Computed values

We ran PBEsol on In2PAs [P-4m2] (-1.2% biaxial strain in the (001) plane) and found that its wavenumber of the lowest-lying optical phonon at the Brillouin zone centre (negative if imaginary) is 56.28 cm-1.

We ran PBE on L12 ScIr3 (lattice parameters set to ScPt3 values) and found that its wavenumber of the lowest-lying optical phonon at the Brillouin zone centre (negative if imaginary) is 97.34 cm-1.